First-principles data

Within DFT-r2SCAN, the (10-10) surface of Ti2Sn in P63/mmc (12.2 Å film) is found to have a mean distance to the closest neighbouring atom of 2.740 Å, a slab thickness between the outermost nuclei of 11.26 Å and a minimum nearest-neighbour distance of 2.695 Å. A neutral Ba-on-Ca antisite in Ba2SrCa in F-43m (32-atom cell) was studied in DFT-PBEsol, where its average DOS within approximately ±0.4 eV of the Fermi level equals 1.399 states/eV per atom. HfCo2B2 in I4/mmm was studied in PBEsol+DMFT, where its calculated band gap equals 0.00 eV. A Sn dopant on a Sc site (Sn_{Sc}) in hexagonal ScAs in P63/mmc (1 out of 16) was studied in DFT-PBEsol, where its average DOS within approximately ±0.4 eV of the Fermi level equals 0.247 states/eV per atom. A neutral Ga antisite on the Al site (Ga_{Al}) in tetragonal ZrGa2Al in I-4m2 (36-atom supercell, referenced to the pure elements) was studied in MACE-MPA-0 (machine-learned potential), where its formation enthalpy equals -0.01 eV. A neutral Al vacancy (12-fold site) in TiIrAl5 in P4/mmm (28-atom cell) was studied in DFT-r2SCAN, where its average DOS within approximately ±0.4 eV of the Fermi level equals 0.377 states/eV per atom. Within DFT-HSE06, the (101) tetragonal Zr2Sn surface in I4/mcm (4.4 Å slab) is found to have a calculated band gap of 0.00 eV. A Cu dopant on a Ge site (Cu_{Ge}) (4-fold site) in tetragonal Ge3N4 in I41/amd (1 out of 12) was studied in DFT-HSE06 (remark: doubtful: it includes the strain energy of another functional's geometry), where its substitutional energy equals 5.93 eV.